r²SCAN predicts that an isolated Si solute atom in Pd<sub>4</sub>S (tetrapalladium sulfide) (P-42<sub>1</sub>c) (remark: it replaces S) has a heat of solution ΔH<sub>sol</sub> at the solubility limit of 0.23 eV and a volume change of the host lattice of -0.9 Å³ per solute atom.

r²SCAN predicts that an isolated Ga solute atom in Mn<sub>2</sub>CoGe (Imm2) (remark: it replaces Ge) has a heat of solution ΔH<sub>sol</sub> at the solubility limit of -0.23 eV and a volume change of the host lattice of 0.1 Å³ per solute atom.